Simulation summary

According to GGA-PBE, a 2D sheet of ordered BiCl<sub>1.5</sub>I<sub>1.5</sub> has a nearest-neighbor distance averaged over all atoms of 2.867 angstrom, a thickness between the outermost atoms of 3.858 angstrom, a length of lattice vector a of 7.423 angstrom, a b of 12.94 angstrom and a mean bond length at the Cl site for 2-fold coordination of 2.775 angstrom.
According to HSE, the (100) surface of rutile GeO2 (space group P42/mnm) (6.7 Å film) has an ionization potential of 9.69 eV.
At the GGA-PBEsol level, a (001)-oriented CoNiSi<sub>4</sub> surface (space group C2/m, #12) (film 6.4 angstroms in thickness) shows an average DOS within approximately ±0.2 eV of the Fermi level of 0.415 states/eV per atom.
At the MACE-MPA-0 (machine-learned potential) level, CsKBi<sub>2</sub>O<sub>6</sub> (space group Fm-3m, #225) shows a θ<sub>D</sub> from the mean sound velocity of 331.8 K.